Simulation summary

NaLi3F4 (Pm-3m) by DFT-PBEsol (remark: doubtful: it includes the strain energy of another functional's geometry) → ΔH_mix relative to LiF (Fm-3m) and NaF (Fm-3m) 76.23 meV atom⁻¹
Na3LiF4 (Pm-3m) by DFT-PBE (remark: doubtful: the cell and its end members may not have kept one structure) → ΔH_mix relative to LiF (Fm-3m) and NaF (Fm-3m) 50.84 meV atom⁻¹